DFT results

crystal, symmetry, system, theory, result
Hg3Te2Cl2, I2_13, electron transport, HSE06+SOC, "Seebeck coefficient (1e+18 cm⁻³ doping, 900 K) -660 μV/K; Seebeck coefficient (1e+19 cm⁻³ doping, 900 K) -462 μV/K; Seebeck coefficient (1e+20 cm⁻³ doping, 900 K) -268 μV/K; Seebeck coefficient (1e+21 cm⁻³ doping, 900 K) -104 μV/K"
TlMnCl3, Pnma, -, r²SCAN+U+rVV10, phonon cutoff frequency 274 cm-1; frequency of the highest longitudinal optical (LO) mode at the Γ point 273 cm-1; arithmetic mean of the phonon frequencies 132 cm-1; first-moment Debye temperature 254 K; largest phonon band gap 0 cm-1; phonon zero-point energy EZP 24.6 meV/atom